Calculated properties

crystal & symmetry & system & functional & defect formation energy of the +1 charge state for E$_{F}$ at the valence band edge [eV] & defect formation energy of the -1 charge state for E$_{F}$ at the valence band edge [eV] \\
\hline
gallium sulfide (Ga$_{2}$S$_{3}$) & Imm2, #44 & silicon substitutional on gallium (Si$_{Ga}$), in the growth that favours it most & r²SCAN with HSE06 band edges & -0.45 & 3.80 \\